First-principles data

r2SCAN+rVV10 run on triclinic C20H16FeN6O10 (space group P-1) finished: atomic volume = 9.3 Å^3/atom